First-principles data

When RuCuP (space group F-43m) is calculated with HSE06 hybrid DFT, the minimum optical phonon frequency ω_min at the Γ point (imaginary modes negative) is 221.5 cm⁻¹. When V2Fe (space group Fddd) is calculated with r2SCAN meta-GGA, the minimum optical phonon frequency ω_min at the Γ point (imaginary modes negative) is 101.3 cm⁻¹. When BaZrPb2O6 (space group P4mm) is calculated with HSE06 hybrid DFT, the minimum optical phonon frequency ω_min at the Γ point (imaginary modes negative) is -99.39 cm⁻¹. We ran LC-ωPBE on Cd1 Cu2 Se4 Si1 (space group I-42m) and found that its minimum optical phonon frequency ω_min at the Γ point (imaginary modes negative) is 52.32 cm⁻¹. We ran r2SCAN meta-GGA on ordered Cd0.25Zn0.75S0.75Se0.25 (space group Pmm2) and found that its minimum optical phonon frequency ω_min at the Γ point (imaginary modes negative) is 55.24 cm⁻¹, its relative permittivity εr (electronic contribution, averaged over directions) is 5.714 and its orientationally averaged refractive index in the long-wavelength limit is 2.390. When O6 Ru2 Sr1 (space group P-31m) is calculated with r2SCAN meta-GGA, the minimum optical phonon frequency ω_min at the Γ point (imaginary modes negative) is 104.6 cm⁻¹. We ran MACE-MPA-0 (machine-learned potential) on Ga5 Ir1 La1 (space group P4/mmm) (with the lattice vectors of LaCoGa5) and found that its minimum optical phonon frequency ω_min at the Γ point (imaginary modes negative) is 68.39 cm⁻¹. We ran PET-MAD-S 1.6 (machine-learned potential) on BaGaPO (space group P3m1) and found that its minimum optical phonon frequency ω_min at the Γ point (imaginary modes negative) is 92.83 cm⁻¹, its average κL at 300 K is 5.184 W/(m·K), its κph(300 K) perpendicular to the c axis is 5.480 W/(m·K), its c-axis phonon thermal conductivity κph at T = 300 K is 4.592 W/(m·K) and its directionally averaged lattice thermal conductivity at 300 K without isotope scattering is 5.212 W/(m·K). We ran PET-OMat-S (machine-learned potential) on TiTaWAl (space group P4mm) and found that its minimum optical phonon frequency ω_min at the Γ point (imaginary modes negative) is 134.9 cm⁻¹. When Al5 Co2 Ru3 (space group P2/m) is calculated with MACE-MPA-0 (machine-learned potential), the minimum optical phonon frequency ω_min at the Γ point (imaginary modes negative) is 135.3 cm⁻¹. When Ba1 O18 Pb2 V6 (space group C2) (applied [001]–[010] shear of +4.5%) is calculated with DFT (PBEsol), the minimum optical phonon frequency ω_min at the Γ point (imaginary modes negative) is 29.31 cm⁻¹. We ran r2SCAN meta-GGA on B1 Co1 (space group P-6m2) and found that its minimum optical phonon frequency ω_min at the Γ point (imaginary modes negative) is 535.9 cm⁻¹. We ran HSE06 hybrid DFT on Ag1 Ni2 Pd1 Sn2 (space group Cmmm) ((100) biaxial strain, ε = +1.6%) and found that its minimum optical phonon frequency ω_min at the Γ point (imaginary modes negative) is 15.07 cm⁻¹. We ran DFT (PBEsol) on Be3 Se5 Te1 Zn3 (space group P3m1) and found that its minimum optical phonon frequency ω_min at the Γ point (imaginary modes negative) is 37.02 cm⁻¹, its relative permittivity εr (electronic contribution, averaged over directions) is 6.955 and its orientationally averaged refractive index in the long-wavelength limit is 2.637. When FeNi2Te4 (space group C2/m) is calculated with DFT (PBEsol), the minimum optical phonon frequency ω_min at the Γ point (imaginary modes negative) is 57.68 cm⁻¹. When Ba1 Cr1 F6 (space group R-3m) is calculated with DFT (PBEsol), the minimum optical phonon frequency ω_min at the Γ point (imaginary modes negative) is 15.22 cm⁻¹. When Ni6 Sb1 Ta1 (space group Cmmm) is calculated with r2SCAN meta-GGA, the minimum optical phonon frequency ω_min at the Γ point (imaginary modes negative) is 90.35 cm⁻¹. We ran r2SCAN meta-GGA on SnGe5Se5Te (space group P3m1) (at 1 GPa) and found that its minimum optical phonon frequency ω_min at the Γ point (imaginary modes negative) is 32.22 cm⁻¹. We ran DFT (PBEsol) on RuCuBi2O6 (space group R3) (remark: not the ground state) and found that its minimum optical phonon frequency ω_min at the Γ point (imaginary modes negative) is 82.78 cm⁻¹. We ran HSE06 hybrid DFT on P1 Pd2 Sn1 Sr1 (space group I4mm) and found that its minimum optical phonon frequency ω_min at the Γ point (imaginary modes negative) is 14.34 cm⁻¹. We ran r2SCAN meta-GGA on Co2 Hf3 In3 (space group P-62m) and found that its minimum optical phonon frequency ω_min at the Γ point (imaginary modes negative) is 79.33 cm⁻¹. When SrCu (space group R-3m) (-2% uniaxial strain along [0001]) is calculated with HSE06 hybrid DFT, the minimum optical phonon frequency ω_min at the Γ point (imaginary modes negative) is 70.26 cm⁻¹. When PtTeBr2 (space group P21/m) (on the lattice of PtTeCl2) is calculated with rVV10, the minimum optical phonon frequency ω_min at the Γ point (imaginary modes negative) is 41.92 cm⁻¹. When Cu2 Sn1 Te3 (space group Imm2) ((001) biaxial strain, ε = +0.8%) is calculated with PET-MAD-S 1.6 (machine-learned potential), the minimum optical phonon frequency ω_min at the Γ point (imaginary modes negative) is 48.27 cm⁻¹.